Calculated properties

We ran r2SCAN on the TiCrSiN(11-20) surface (R3m) (8.7 Å thick film) and found that its total magnetic moment per atom is 0.71 μB/atom.
We ran optPBE-vdW on the Cu3Ni2Pt(11-20) surface (P3m1) (7.8 Å thick film) and found that its total magnetic moment per atom is 0.15 μB/atom.
When a (100) slab of Mn2YGeSi (thickness ~8 Å, Fe replacing the outermost Mn atoms) is calculated with AM05, the total magnetic moment per atom is 0.66 μB/atom.
When the dittmarite-type KH2MnPO5(100) surface (8.5 Å thick film) is calculated with r2SCAN (remark: not the ground state), the total magnetic moment per atom is 0.50 μB/atom.
We ran HSE06 on FeSb2F8 (C2/m) and found that its total magnetic moment per atom is 0.36 μB/atom.
When the (110) surface of MgNiN (P4/mmm) (11.0 Å film) is calculated with r2SCAN, the total magnetic moment per atom is 0.27 μB/atom.
When In2Pd4Ti3 (P-3m1) is calculated with MS-B86bl, the total magnetic moment per atom is 0.20 μB/atom.
When α-VSr2O4 is calculated with r²SCAN+rVV10, the total magnetic moment per atom is 0.14 μB/atom.
When RuCoNi2 (R-3m) is calculated with PBEsol+SOC, the total magnetic moment per atom is 0.62 μB/atom.
We ran MGGAC on MoCuO4 (Cmcm) and found that its total magnetic moment per atom is 0.17 μB/atom.
When the (0001) surface of Fe3Si (P63/mmc) (8.1 Å film) is calculated with PBEsol, the total magnetic moment per atom is 1.37 μB/atom.
We ran PBEsol+U on the PuCaO4(11-20) surface (R-3m) (5.8 Å thick film) and found that its total magnetic moment per atom is 0.33 μB/atom.
We ran LDA on Sr2CuSi2O7 (P-421m) and found that its total magnetic moment per atom is 0.08 μB/atom.
When SnVSe4 (C2/m) is calculated with rVV10, the total magnetic moment per atom is 0.18 μB/atom.
When Ba2UMnS5O (I4mm) is calculated with r2SCAN, the total magnetic moment per atom is 0.50 μB/atom.
When the (100) surface of U2TlSe6 (Immm) (3.9 Å film) is calculated with PBEsol+SOC (remark: doubtful), the total magnetic moment per atom is 0.35 μB/atom.